Computed values

HSE06 predicts that chalcopyrite cadmium tin phosphide has a calculated energy band gap of 1.15 eV. In experiments on it, the band gap is 1.17 eV (chalcopyrite, direct, lowest interband transition A).